Simulation summary

Bi$_{3}$SbTe$_{6}$, freestanding sheet / GGA-PBEsol / formation energy per atom: -0.2 eV per atom
V$_{2}$NbMoO$_{8}$ in Pm, #6 / r²SCAN (remark: doubtful: it includes the strain energy of another functional's geometry) / formation energy per atom: -2.5 eV per atom
WCr2B3 in Amm2 / PET-OMat-S (machine-learned potential) / formation energy per atom: -0.5 eV per atom
stannite copper zinc germanium sulfide in I$\bar{4}$2m, #121 / LDA / formation energy per atom: -0.6 eV per atom
CsAg$_{2}$In$_{2}$As$_{3}$ in P$\bar{4}$m2, #115 / GGA-PBEsol / formation energy per atom: -0.1 eV per atom
CsCl-type thorium monophosphide / r2SCAN+D3(BJ)-ATM / formation energy per atom: -1.3 eV per atom; vs expt.: ThP (Fm-3m): formation enthalpy = -83.2 kcal/mol (single crystal, 298 K)
Nb$_{4}$C$_{3}$Ge in P6$_{3}$/mmc, #194 / revPBE (remark: doubtful: it includes the strain energy of another functional's geometry) / formation energy per atom: -0.6 eV per atom
SrCo9Ge4 in I4/mcm / GGA-PBE / formation energy per atom: -0.2 eV per atom
SnPtSSe$_{3}$ in P3m1, #156 / PBE+D3(BJ) / formation energy per atom: -0.4 eV per atom
SrTi$_{2}$Si$_{2}$ in P4mm, #99 / GGA-PBE / formation energy per atom: -0.2 eV per atom
TaMoO$_{4}$ in P$\bar{4}$2$_{1}$m, #113 / GGA-PBE (remark: doubtful: it includes the strain energy of another functional's geometry) / formation energy per atom: -2.3 eV per atom
Ni$_{2}$ZnCu in Fm$\bar{3}$m, #225 / revPBE / formation energy per atom: -0.1 eV per atom